Computed values

Within mBEEF, the (0001) surface of MgCu2Zn4 in R-3m (18.5 Å film) is found to have a work function Φ of 3.95 eV.
A (10-11) film of Pt2B (about 10 Å thick, with Ni for the outermost Pt) was studied in WC, where its work function Φ equals 5.36 eV.
A (0 1 0) slab of MoV3 in #63 (thickness t = 16.8 Å) was studied in DFT-r2SCAN, where its work function Φ equals 4.73 eV.
Within rVV10, a sheet of Ca3Cu2O4Br2 in I4/mmm (1 layer) (remark: doubtful) is found to have a work function Φ of 5.95 eV.
A (10-10) slab of hexagonal Laves phase V2Zr (thickness t = 13.4 Å) was studied in DFT-PBEsol, where its work function Φ equals 3.73 eV.
A (1 1 0) slab of ordered Mg0.8Zn0.2In in #123 (thickness t = 6.7 Å) was studied in BEEF-vdW, where its work function Φ equals 4.07 eV.
Within HSE12, a (1 0 0) slab of NiTa2Ge in #11 (thickness t = 9.6 Å) is found to have a work function Φ of 3.62 eV.
Within DFT-r2SCAN, the (100) surface of IrPt3 in P4/nmm (5.5 Å film) is found to have a work function Φ of 5.61 eV.
The Cr_Mo defect (next to 6 Se) in a sheet of Mo2NbSe4Te2 (1/6 substitution) was studied in DFT (LDA) (remark: doubtful: the cells may differ in a second way, such as a distortion that only some of them made, so their differences needn't come from the stated change), where its work function Φ equals 5.45 eV.
A (1 0 0) slab of In3Ir in #62 (thickness t = 11.2 Å) was studied in DFT-r2SCAN, where its work function Φ equals 4.36 eV.
The (010) surface of LaCo2Ga5 in Immm (10.2 Å film) was studied in DFT-r2SCAN, where its work function Φ equals 4.11 eV.
Within SG4, a (1 0 0) slab of Cu5Ge in #12 (thickness t = 15.3 Å) is found to have a work function Φ of 4.11 eV.
The (110) surface of YScAgCu in F-43m (9.7 Å film) was studied in DFT-HSE06, where its work function Φ equals 3.41 eV.
The (100) surface of WMo in P4/nmm (8.9 Å film) was studied in DFT-HSE06, where its work function Φ equals 4.81 eV.
Within DFT-HSE06, the (100) surface of Hf2Zn in I4/mmm (9.6 Å film) is found to have a work function Φ of 3.56 eV.
A (1 1 0) slab of SnCu2Pd2 in #12 (thickness t = 10.1 Å) was studied in mBEEF, where its work function Φ equals 4.42 eV.